formula; space group; system; method; electron affinity χ [eV]
CdCu2SiS4; I-42m; (100) face, 5.4 Å film; r²SCAN; 4.62
BiPbO2F; P21/m; (001) face, 14.4 Å film; HISS; 1.82